Simulation summary

HF-modified Si(100) (6.8 HF nm⁻² added to the bare p(2×2) buckled-dimer surface), recoil ejection of F from the surface, F recoil perpendicular to and away from the surface, outermost site, 1 F–Si surface bond, cell area 1.18 nm², 0 K by HSE06 on r2SCAN geometries (remark: the same calculation in r2SCAN missed its lab check on differences between elements' cohesive energies) → unrelaxed removal energy of neutral F (all atoms fixed) 6.59 eV
one Li atom on free-standing pristine monolayer 1H-WSe2, at 4% biaxial tension by RPBE on r2SCAN+rVV10 geometries (remark: the same calculation in r2SCAN+rVV10 missed its lab check) → E<sub>bind</sub> at the most favourable binding site, free-atom reference, positive when bound 1.28 eV, transition-state energy relative to the isolated atom, for passage through the sheet 1.18 eV